compound & symmetry & case & experimental value & functional & remark & result \\
\hline
θ-TaN & P-6m2 & - & TaN (hexagonal): Young's modulus = 590 GPa & DFT (PBEsol) & - & density of states within about 0.4 eV of the Fermi level 0.064 states/eV per atom; shear modulus (Hill average) 257.3 GPa; Young's modulus (Hill average) 624.6 GPa; elastic constant C11 675.3 GPa; elastic constant C12 216.8 GPa; elastic constant C13 159.8 GPa \\
Mn-Co-Al compound Mn$_{2}$Co$_{3}$Al & Cmmm, #65 & (010)-oriented surface, t$_{film}$ = 17.8 Å & - & DFT (PBEsol) & - & density of states within about 0.2 eV of the Fermi level 0.655 states/eV per atom; spin polarisation near the Fermi level 38.81 %; largest spin moment on one atom 3.012 μB \\
MnMo$_{11}$Ru$_{4}$C$_{8}$N$_{8}$ & P3m1, #156 & - & - & hybrid DFT (HSE06) & - & density of states within about 0.4 eV of the Fermi level 0.385 states/eV per atom \\
Co-Ag-Cu compound CoAg$_{2}$Cu$_{3}$ & P$\bar{3}$m1, #164 & - & - & DFT (LDA) & - & magnetic moment 0.24 μB per atom \\
plutonium platinum silicide PuPt$_{2}$Si$_{2}$ & P4/nmm, #129 & (100)-oriented surface, t$_{film}$ = 6.3 Å & - & SOGGA & not the ground state & density of states within about 0.2 eV of the Fermi level 2.223 states/eV per atom; spin polarisation near the Fermi level 74.00 %; largest spin moment on one atom 5.313 μB \\
V$_{4}$N$_{2}$PAs(11$\bar{2}$0) & P$\bar{6}$m2, #187 & t$_{film}$ = 6.0 Å & - & HSEsol & - & density of states within about 0.2 eV of the Fermi level 0.416 states/eV per atom \\
ZrTiSe4 & P2/m & C substituting for Se (next to 1 Ti and 2 Zr), 1 in 16 & - & r²SCAN+rVV10 & - & density of states within about 0.4 eV of the Fermi level 0.318 states/eV per atom \\
Rh-Co compound Rh$_{4}$Co & I4/m, #87 & neutral Co-site vacancy, Co-rich limit, 30-atom supercell & - & MACE-MPA-0 (machine-learned potential) & - & formation energy 1.53 eV \\
V-Pd-Cu compound V$_{3}$PdCu & I4mm, #107 & (110)-oriented surface, t$_{film}$ = 4.2 Å & - & hybrid DFT (HSE06) & - & work function 4.32 eV \\
La-Sc-Al compound LaSc$_{2}$Al$_{3}$ & P4/mmm, #123 & (110)-oriented surface, t$_{film}$ = 9.8 Å & - & hybrid DFT (HSE06) & doubtful: it includes the strain energy of another functional's geometry & surface energy 1.08 J/m² \\
Pd-Ni compound PdNi$_{4}$ & C2/m, #12 & (001)-oriented surface, t$_{film}$ = 15.9 Å & - & DFT (PBEsol) & - & mean distance to the nearest neighbour 2.432 Å; distance between the film's outermost nuclei 14.77 Å; shortest distance between two atoms 2.409 Å \\
Ti$_{8}$CO$_{4}$ & P$\bar{4}$m2, #115 & neutral Ti-site vacancy (next to 4 O), supercell size: 26 atoms, reference: pure elements & - & DFT (LDA) & doubtful: it includes the strain energy of another functional's geometry & formation energy 1.89 eV \\
MgHf2C & R-3m & N substituting for C, 1 in 13 & - & hybrid DFT (HSE06) & - & substitution energy -1.41 eV \\
Fe-Pt-Pd-Ni compound Fe$_{5}$Pt$_{3}$PdNi & P4mm, #99 & - & - & EAM (force field) & - & elastic constant C44 93.87 GPa; Poisson's ratio (Hill average) 0.374; longitudinal speed of sound in a polycrystal 4.300 km/s; transverse speed of sound in a polycrystal 1.928 km/s; elastic Debye temperature 278.7 K \\
In$_{2}$TeS(110) & Pmn2$_{1}$, #31 & t$_{film}$ = 6.3 Å & - & PET-MAD-S 1.6 (machine-learned potential) & - & surface energy 0.18 J/m² \\
NbMo$_{3}$C$_{2}$N$_{2}$ & P$\bar{6}$m2, #187 & neutral Nb-on-Mo antisite defect (next to 3 C and 3 N), supercell size: 32 atoms, reference: pure elements & - & MACE-MPA-0 (machine-learned potential) & - & formation energy -1.06 eV \\
Pb3 S1 Se1 Te1 & P3m1, #156 & neutral Te vacancy ($\mathrm{V_{Te}}$) (site 1 of 2), calculated in a cell of 36 atoms & - & DFT (r2SCAN) & - & mean outward shift of the defect site's first shell of neighbours -0.164 Å; largest shift of a host atom 0.407 Å \\
Li$_{5}$PS & P4/mmm, #123 & neutral S-site vacancy, supercell size: 56 atoms, reference: pure elements & - & vdW-DF3-opt1 & doubtful: it includes the strain energy of another functional's geometry & formation energy 4.78 eV \\
yttrium carbide Y$_{2}$C & Fd$\bar{3}$m, #227 & (001)-oriented surface, t$_{film}$ = 5.1 Å & - & DFT (LDA) & doubtful: it includes the strain energy of another functional's geometry & surface energy 1.16 J/m² \\
Ni-Au-Sn compound NiAu$_{2}$Sn$_{4}$ & C2/m, #12 & - & - & GAM & - & density of states within about 0.2 eV of the Fermi level 0.380 states/eV per atom \\
Ni-Au-Cu-Sn compound Ni$_{3}$Au$_{2}$CuSn$_{6}$ & P$\bar{3}$m1, #164 & - & - & DFT (r2SCAN) & - & formation energy -0.17 eV per atom \\
Ni-Cu compound NiCu$_{7}$ & P2/m, #10 & neutral Cu-site vacancy (site 4 of 5), Ni-rich limit, 32-atom supercell & - & optB86b-vdW & doubtful: it includes the strain energy of another functional's geometry & formation energy 1.16 eV \\
Ca2YGa6 & P6/mmm & (10-10) surface, 19.0 Å film & - & hybrid DFT (HSE06) & - & calculated band gap 0.00 eV \\
AgH$_{2}$SO$_{5}$ & P$\bar{1}$, #2 & - & - & PBE0 & doubtful: the cells may be in different spin or electronic states, so their differences needn't come from the stated change & calculated widest gap near the Fermi level 4.705 eV \\
Sc-Rh-Pt compound Sc$_{3}$RhPt$_{3}$ & R$\bar{3}$, #148 & Fe at the Rh position (14-fold site), 1 in every 4 substituted & - & DFT (r2SCAN) & - & substitution energy 1.08 eV \\
Ag2CO3 & P21/m & Pt substituting for Ag, 1 in 12 & - & PBEsol+SOC & - & net spin moment of the cell 0.961 μB; largest spin moment on one atom 0.279 μB; largest orbital moment on one atom, in size 0.115 μB \\
ScSbS$_{3}$ & P2$_{1}$/m, #11 & two-dimensional (2D) nanosheet, 1 layer thick & - & DFT (LDA) & - & hole mass (harmonic mean over directions) 0.815 m_e \\
In$_{6}$NP$_{4}$As & R3, #146 & S at the P position (site 2 of 2), 1 in every 8 substituted & - & SOGGA11 & doubtful: it includes the strain energy of another functional's geometry & substitution energy 0.06 eV \\
barium zinc silicide Ba$_{2}$ZnSi$_{3}$ & Fmmm, #69 & Cu at the Zn position, 1 in every 4 substituted & - & hybrid DFT (HSE06) & - & density of states within about 0.4 eV of the Fermi level 0.337 states/eV per atom \\
Cd$_{4}$MgS$_{3}$TeSe & Cm, #8 & - & - & DFT (r2SCAN) & doubtful & hole mass (harmonic mean over directions) 0.405 m_e \\
lead cadmium sulfide PbCd$_{3}$S$_{4}$ & Cm, #8 & Se at the S position (next to 3 Cd), 1 in every 16 substituted & - & DFT (r2SCAN) & - & lattice constant a 14.90 Å; lattice constant b 4.283 Å; lattice constant c 6.907 Å; mean distance from the doped site to its 3 nearest neighbours 2.607 Å; change in volume per atom 0.716 % \\
Ge$_{2}$Si$_{3}$(100) & C2/c, #15 & H-terminated 8.7 Å slab & - & LAK & doubtful: it includes the strain energy of another functional's geometry & surface energy relative to the bulk and H2 molecules 0.243 J/m² \\